r²SCAN predicts that AlAs (F-43m) with Mg on 6.25% of the Al sites (1.4×10²¹ cm⁻³) (periodic array of neutral dopants, at the undoped r2SCAN lattice, site symmetry -43m) (remark: not checked against measurements) has a mean radius R1 of the first coordination shell of Mg of 2.557 angstrom, a distance of Mg from the ideal lattice position of 0.00 angstrom and an average nearest-neighbor distance of the replaced atom in the undoped crystal of 2.459 angstrom.